Fe7Co (I4/mmm), (100) facet, 9.9 Å film
functional: MS0
density of states within about 0.2 eV of the Fermi level: 0.763 states/eV per atom
largest spin moment on one atom: 2.867 μB

RuRh2Co (P4/mmm), (110) facet, 7.5 Å film
functional: r2SCAN meta-GGA
density of states within about 0.2 eV of the Fermi level: 1.175 states/eV per atom
spin polarisation near the Fermi level: -2.01 %
largest spin moment on one atom: 2.196 μB

TiVMoCo (P4mm), (110) facet, 10.6 Å film
functional: OFR2
density of states within about 0.2 eV of the Fermi level: 1.049 states/eV per atom

CrB2 (R-3m)
functional: HSE06 hybrid DFT
density of states within about 0.2 eV of the Fermi level: 0.222 states/eV per atom

RuPdP (F-43m), (110) surface, 7.8 Å film
functional: SCAN+rVV10
density of states within about 0.2 eV of the Fermi level: 0.542 states/eV per atom

Sr4Ag (Fdd2), (010) facet, 11.3 Å film
functional: DFT (PBEsol)
density of states within about 0.2 eV of the Fermi level: 0.959 states/eV per atom

CaY4Pt5, (101)-oriented film, about 10 Å thick ({510} on the underlying cubic axes)
functional: BLYP
density of states within about 0.2 eV of the Fermi level: 0.544 states/eV per atom

Y4PtZn2Al (R-3m), (11-20) facet, 9.9 Å film
functional: HSE06 hybrid DFT
density of states within about 0.2 eV of the Fermi level: 0.603 states/eV per atom

Ti3TaNb (C2/m)
functional: optB88-vdW
density of states within about 0.2 eV of the Fermi level: 1.421 states/eV per atom

Hf2TiC2 (C2/m), (001) facet, 5.9 Å film
functional: r2SCAN meta-GGA
density of states within about 0.2 eV of the Fermi level: 0.455 states/eV per atom

TaW2 (C2/m), (001) facet, 18.2 Å film
functional: vdW-DF-cx
density of states within about 0.2 eV of the Fermi level: 0.598 states/eV per atom

NbRuP (Pnma), (010) surface, 5.6 Å film
functional: HSE06 hybrid DFT
density of states within about 0.2 eV of the Fermi level: 0.373 states/eV per atom

VCr (Cmmm), (010) facet, 4.1 Å film
functional: mBEEF
density of states within about 0.2 eV of the Fermi level: 1.539 states/eV per atom

Sc2MoMn (P4mm), (110) facet, 8.5 Å film
functional: HISS
density of states within about 0.2 eV of the Fermi level: 0.327 states/eV per atom

CrP2, (100)-oriented film, about 7 Å thick, with W for the outermost Cr
functional: DFT (PBEsol)
density of states within about 0.2 eV of the Fermi level: 0.553 states/eV per atom

Ba2Ca3Ag2 (C2/m)
functional: r2SCAN meta-GGA
density of states within about 0.2 eV of the Fermi level: 0.856 states/eV per atom

ordered W0.5Mo0.5 (Cmme), (010) facet, 8.9 Å film
functional: DFT (PBEsol)
density of states within about 0.2 eV of the Fermi level: 0.800 states/eV per atom

Fr2NbBr6 (Fm-3m)
functional: DFT (PBEsol)
density of states within about 0.2 eV of the Fermi level: 1.133 states/eV per atom

MgRh2Si (Cmcm)
functional: HISS
density of states within about 0.2 eV of the Fermi level: 0.325 states/eV per atom

BaZn2Al5 (Immm)
functional: vdW-DF2
density of states within about 0.2 eV of the Fermi level: 0.283 states/eV per atom

ScInAl (P-6m2), (11-20) facet, 13.9 Å film
functional: N12
density of states within about 0.2 eV of the Fermi level: 0.546 states/eV per atom

RuPd5GeSi2 (Amm2)
functional: r2SCAN+SOC
density of states within about 0.2 eV of the Fermi level: 0.433 states/eV per atom

MgNb2Ir3 (P4/mmm), (110) surface, 4.1 Å film
functional: HSE06 hybrid DFT
remark: doubtful
density of states within about 0.2 eV of the Fermi level: 0.528 states/eV per atom

TaH2 (Fm-3m), (111) facet, 20.8 Å film
functional: DFT-LDA
density of states within about 0.2 eV of the Fermi level: 0.323 states/eV per atom

Mg4La2PtCu (Amm2), (010) facet, 8.7 Å film
functional: HSE06 hybrid DFT
remark: doubtful
density of states within about 0.2 eV of the Fermi level: 0.538 states/eV per atom

YSc2Ni3, (110)-oriented film, about 9 Å thick, with Hf for the outermost Sc
functional: HISS
density of states within about 0.2 eV of the Fermi level: 0.544 states/eV per atom

TiVZn4 (P4/mmm), (110) facet, 3.8 Å film
functional: DFT (PBEsol)
remark: doubtful
density of states within about 0.2 eV of the Fermi level: 0.866 states/eV per atom

MgAgBi (F-43m), (110) facet, 21.1 Å film
functional: DFT-LDA
density of states within about 0.2 eV of the Fermi level: 0.217 states/eV per atom

LaIrCoO6 (P312), (11-20) facet, 10.1 Å film
functional: r2SCAN meta-GGA
remark: doubtful: the run may have ended in a false, metastable or unconverged electronic or spin state
density of states within about 0.2 eV of the Fermi level: 0.287 states/eV per atom
spin polarisation near the Fermi level: -4.67 %

Nb8Ni (I4/mmm), (100) facet, 9.6 Å film
functional: HSE06 hybrid DFT
density of states within about 0.2 eV of the Fermi level: 0.773 states/eV per atom

Ta4WMn5 (P4/mmm)
functional: DFT (PBEsol)
density of states within about 0.2 eV of the Fermi level: 0.451 states/eV per atom
shear modulus (Hill average): 114.8 GPa
Young's modulus (Hill average): 301.4 GPa
elastic constant C11: 486.7 GPa
elastic constant C12: 161.5 GPa
elastic constant C13: 157.9 GPa

Co3Si (Cmcm)
functional: DFT-LDA
density of states within about 0.2 eV of the Fermi level: 0.900 states/eV per atom
spin polarisation near the Fermi level: -45.70 %
largest spin moment on one atom: 1.401 μB